* the gas-phase reaction GaH2(NH2) → GaH2 + NH2: a collision-limit estimate on ωB97M(2)//PBE0-D3(BJ) (remark: not checked against measurements) log₁₀ of the upper-bound high-pressure-limit rate coefficient in s⁻¹ at 200 °C -26.0, log₁₀ of the upper-bound high-pressure-limit rate coefficient in s⁻¹ at 300 °C -18.3, log₁₀ of the upper-bound high-pressure-limit rate coefficient in s⁻¹ at 400 °C -13.0
* gaseous Rh(iPr-amd)(cod), cod: 1,5-cyclooctadiene, iPr-amd: N,N'-diisopropylacetamidinato: PBE0-D3(BJ) shortest Rh-N distance, centre to ligand 2.082 Å, longest Rh-N bond length, centre to ligand 2.094 Å, shortest Rh-C distance, centre to ligand 2.096 Å, longest Rh-C bond length, centre to ligand 2.124 Å, IAO net atomic charge on the central rhodium atom 0.59 e, Bader charge of the central Rh atom 0.62 e
* amorphous InGaZnO_x (In/Ga/Zn molar ratio 5/1/3), Zn atom (bonded to 4 O at 1.88 to 2.27 Å), pristine, quenched model 2: LAK on r2SCAN geometries (remark: such values missed their lab check; a learned potential made the glass) zinc-67 quadrupolar coupling C_Q 42.3 MHz
* monoclinic gallium oxide, Cu substitutional on Ga (Cu_Ga), energetically preferred configuration in each charge state: HSE (remark: not checked against measurements) trap level Et − Ev (+1/0) 0.33 eV, d(ET − EV)/dp, +1/0 level -12 meV/GPa, pressure coefficient of the energy separation from the (+1/0) level up to the CBM 58 meV/GPa
* alpha-quartz silica, Au substitutional on Si (Au_Si), total spin moment of 1 μB in the 0 charge state and 0 μB in the -1 charge state: r²SCAN generalized coordinate change ΔQ, charge states 0/-1 2.36 amu^½ Å, max. atomic displacement, 0/-1 0.17 Å
* otherwise clean Si(001)-(2×1) with a Ge top layer, reaction PHC(CH3)3* → PC(CH3)3* + H* (decomposition of an adsorbed fragment; the group's H moves to a surface Ge atom that is three or more bonds from its site, and its P atom bonds to a surface Ge atom that is two bonds from its site) at the two atoms of one dimer (Ge-PHC(CH3)3 and Ge-H), 2.36 nm² supercell: r2SCAN+rVV10 (remark: this method missed its lab check on barriers) E_act 1.31 eV, ΔE‡_rev 1.13 eV
* a-InGaZnO4 with interstitial H, 168-atom model no. 7: HISS + transition-state theory with r2SCAN prefactors (remark: a learned potential made the glass; the activation energy is too high, to judge by measurements) Ea of defect diffusion in charge state +1, 100–400 °C 1.07 eV, log D0 (base 10, D0 in cm²/s) from the Arrhenius relation D = D0 exp(-Ea/kT), q = +1, 100 to 400 °C -2.3
* HfO2/SiO2 on Si(110), model's 2 O atoms bonded to two Hf and one Si in the amorphous SiO2 on the channel's lower face in a stack: PBEsol on HSE06 geometries (remark: atoms' shifts narrowly missed their lab check; one small model of the interface; includes this model's interface dipole) average initial-state O 1s XPS shift from the mean binding energy inside the amorphous SiO2 on the top side of the channel 0.20 eV, min. ΔEB(O 1s) (initial state, relative to mean EB inside amorphous SiO2 on the channel top surface) 0.08 eV, highest initial-state ΔEB(O 1s) relative to the mean EB inside the amorphous SiO2 layer on the upper side of the channel 0.32 eV
* boron phosphide (BP) in F-43m, slip by 1/2[110] on the (001) plane, d = 1.13 Å between the atomic planes on either side of the cut: PBEsol on r2SCAN geometries (remark: not checked against measurements) γ_usf with in-plane atomic positions held fixed and relaxation along the plane normal 5787 mJ/m²
* hydrogen-terminated silicon (111) with one Si-H bond per top-layer atom, etch step (*Si)Si(OH)3 + H2O(g) + NH3(g) → *SiH + NH3(g) + Si(OH)4(g) (H2O breaking the last Si-Si back bond, with NH3 as the proton's relay; once the site has reacted with 2 H2O), cell area 1.15 nm²: rev-vdW-DF2//r2SCAN+rVV10 (remark: not checked against measurements) energy change on co-adsorbing the two unreacted molecules (negative means bound) -1.05 eV
* surface reaction Al(CH3CH(CH2)CH3)(acac)(ads) → Al(acac)(ads) + CH3CH(CH2)CH3(ads) on the Al/Sc termination of Al3Sc(111), acac: acetylacetonate: RPBE//rev-vdW-DF2 (remark: this method puts whole depositions too far uphill) reaction energy for separately adsorbed reactants and products -0.11 eV
* gaseous LaCl3(C2H4), name: trichloro(ethylene)lanthanum: ωB97X-D3(BJ) zero point energy (ZPE) 1.514 eV
* Si2CN4 in Aea2, interstitial As: DD-RSH-CAM (remark: a lower state may be missing; the carriers may be the host's own; a charge may not be stable; this method missed its lab check) trap level Et − Ev (−1/−2) 5.35 eV, trap depth Ec − Et (−1/−2) 2.12 eV, trap level Et − Ev (−2/−3) 6.19 eV, trap depth Ec − Et (−2/−3) 1.28 eV
* gas-phase reaction InH3 + H2O → InH2(OH) + H2: transition-state theory on ωB97M-V//PBE0-D3(BJ) (remark: not checked against measurements; the barrier from the reactants' complex may be much higher) base-10 logarithm of the per-molecule reaction rate in s⁻¹ at 200 °C and p(co-reactant) = 100 Pa -2.2, base-10 logarithm of the per-molecule reaction rate in s⁻¹ at 300 °C and p(co-reactant) = 100 Pa -1.1, base-10 logarithm of the per-molecule reaction rate in s⁻¹ at 400 °C and p(co-reactant) = 100 Pa -0.4
* polar orthorhombic (Pca21) Hf0.5Zr0.5O2 with C on 12.5% of the cation sites, stress-free, one quasi-random Hf14Zr14C4O64 cell, single domain, axis 1 the long one and 3 along the polarization as counted from fluorite: GGA-PBEsol (remark: not checked against measurements) piezoelectric tensor element e31 1.24 C/m2, piezoelectric tensor element e32 -1.40 C/m2, piezoelectric tensor element e15 -0.05 C/m2, piezoelectric tensor element e24 1.16 C/m2
* NiCl2(10-14), reaction Ni(OH)* + Cl* + H2O(g) → Ni(OH)2* + HCl(g) at a top Ni atom (originally bonded to 5 Cl), 1.44 nm² supercell: ωB97M-V//r2SCAN+rVV10 (remark: not checked against measurements) reaction energy of the ligand uptake step 0.35 eV
* the gas-phase reaction YBr3 + H2O → YBr2(OH) + HBr: r2SCAN-D4//PBE0-D3(BJ) (remark: not checked against measurements) reaction enthalpy at 298 K 38.5 kJ mol⁻¹
* amorphous AlN network, reaction Al-N + HCl → Al-Cl + H-N of one molecule with one Al-N bond, for one 1.89 Å bond chosen as representative, with 4 N around the Al under attack and 4 Al around the leaving N, at 100°, 121° and 122° to the bond: rev-vdW-DF2 on r2SCAN+rVV10 geometries (remark: the same calculation in r2SCAN+rVV10 missed its lab check on reaction energies; a learned potential made the glass; other bonds change too; the search is unsure in glasses with a metal; the molecule falls apart with no barrier; the attacked bond doesn't fully break) overall reaction energy from the free gas molecule and guest-free glass to the product (negative if downhill) 2.55 eV
* Ca5Si3 in I4/mcm, r2SCAN structure: HSE (remark: the structure isn't fully relaxed; its Fermi surface is small, so slight doping could change this greatly) ρλ along the a axis at constant λ 226 ×10⁻¹⁶ Ω m², c-axis ρ₀λ figure of merit in the constant-mean-free-path approximation 184 ×10⁻¹⁶ Ω m², ratio λ/⟨σ⟩ of mean free path to direction-averaged conductivity (constant λ) 210 ×10⁻¹⁶ Ω m²
* (001)-oriented monoclinic ZrO2 on amorphous SiO2, Si atom (bonded to 4 O at 1.61 to 1.65 Å; 6.7 Å into the amorphous SiO2 from the interface) in a stack: PBEsol ΔSCF on HSE06 geometries (remark: atoms' shifts narrowly missed their lab check; one small model of the interface; the frozen core made Si's shifts 12% too large in test molecules) EB − ⟨EB⟩ for Si 2p (average taken inside the amorphous SiO2) 0.08 eV, initial-state contribution to the Si 2p core-level shift relative to the mean line inside the amorphous SiO2 0.07 eV, electronic relaxation contribution to the Si 2p BE shift from the average over interior silicon atoms of the amorphous SiO2 0.01 eV
* gas-phase dissociative ionization e⁻ + Rh(Me-amd)(cod) → Rh(cod) + Me-amd⁺ (rearranged) + 2 e⁻, Me-amd: N,N'-dimethylacetamidinato, cod: 1,5-cyclooctadiene: r2SCAN-D4//ωB97X-D3(BJ) (remark: not checked against measurements) 0 K thermochemical threshold energy 12.07 eV
* O interstitial near the SiO2/Si3N4 interface, 0.5 Å into the amorphous Si3N4 from interface 1, bonded to 2 Si at charge +1, bonded to 2 Si at charge -2, Fermi level at the VBM of amorphous Si3N4, against O2 molecules: HSE (remark: one site in one model; its depth differs with its charge; not checked against measurements) formation energy, charge state -2 2.57 eV
* gas-phase dissociative electron attachment e⁻ + InMe(SH) → In(SH) + CH3⁻: ωB97M-V//ωB97X-D3(BJ) (remark: not checked against measurements) 0 K thermochemical threshold energy 0.80 eV
* (Li, Nb)-codoped w-GaN with Li on 12.5% and Nb on 12.5% of cation sites, zero stress, one Ga36Li6Nb6N48 SQS supercell, best unconstrained minimum-energy path found for switching 48 f.u.: HSE06 on r2SCAN+rVV10 geometries (remark: the saddle is unconfirmed) calculated band-gap energy (at the transition state) 1.06 eV
* NaCl-type Al0.67Sc0.33N with Si on 6.25% of cation sites, compensated by 2.08% cation-site vacancies, zero pressure, one Al28Sc16Si3N48 SQS: r²SCAN (remark: the same calculation in r2SCAN+rVV10 missed its lab check) relative energy with respect to the wurtzite phase 177.5 meV per formula unit
* unmodified HfO2(001) in the monoclinic phase, ordered monolayer of the thiol C10H5F17S (R-SH → RS* + H*, R = 1H,1H,2H,2H-perfluorodecyl, H* on a surface anion), coverage 3.79 molecules nm⁻², 1 per surface cell: r2SCAN+rVV10 on rev-vdW-DF2 geometries (remark: this kind of calculation missed its lab check; such changes were mostly too negative) change in work function after coating, taken as the vacuum-level step with band bending neglected 0.42 eV
* CH3CH(CH3)O* + NH3* → CH3CH(CH3)OH* + NH2* on TiN(100) (N/Ti termination): rev-vdW-DF2 (remark: the saddle has no imaginary mode on a rigid slab) d(N–H) at the transition state for the bond being cleaved 1.63 Å, forming O-H bond distance at the TS 1.08 Å, total net Bader charge of the adsorbed species in the TS geometry -0.68 e, ZPE correction to the forward barrier -0.07 eV
* cluster of 5 Ag atoms on W(110), most stable structure located, not reacted with the substrate: RPBE (remark: the same calculation in r2SCAN+rVV10 missed its lab check) energy gain per atom on clustering of isolated adatoms (positive if clustering is favourable) 0.01 eV, ΔE for detaching one adatom to infinite separation on the surface 0.02 eV, energy per metal atom referenced to the bulk phase of the metal -0.31 eV, cluster binding energy per atom with respect to atoms in vacuum (> 0 if bound) 2.33 eV, reaction energy for dissociation into adsorbed fragments of 3 and 2 atoms 0.02 eV
* gas-phase DI channel e⁻ + CF2ClBr → 2e⁻ + CF2Br⁺ + Cl: CCSD(T)//ωB97X-D3(BJ) 0 K thermochemical threshold energy 11.78 eV
* Y-substituted wurtzite GaN (16.7% cation-site substitution), (0001) film, equibiaxial strain -2%, one SQS realization (Ga40Y8N48), lowest unconstrained path found for polarization switching in 48 f.u.: r2SCAN+rVV10 V‡ per cation site 24.51 Å^3, c/a ratio at the saddle point 1.698, calculated band-gap energy (at the transition state) 2.13 eV
* otherwise bare Si(001)-2×1 with one Ga atom paired with the first atom in its dimer, reaction Cl* + H* → HCl(g) (recombinative desorption) at neighbouring atoms of two dimers in one row (Si-Cl and Si-H), 2.36 nm² supercell: HSE06-D3(BJ)//r2SCAN+rVV10 (remark: r2SCAN+rVV10 missed its lab check on barriers) E_act 2.72 eV, barrier for the back reaction of the adsorbed products 0.34 eV, energetic span δE, max(Ej − Ei) with state j after state i, desorption included 2.83 eV
* NH2-covered Si-terminated PtSi(011) (cell axes b < a < c), supercell area of 1.58 nm²: optB88-vdW//rev-vdW-DF2 (remark: not checked against measurements) E_f per adsorbate at 0.6 nm⁻² (average, referenced to NH3(g) and H2(g)) -1.18 eV, E_f per adsorbate at 2.5 nm⁻² (average, referenced to NH3(g) and H2(g)) -1.20 eV, E_f per adsorbate at 5.1 nm⁻² (average, referenced to NH3(g) and H2(g)) -1.20 eV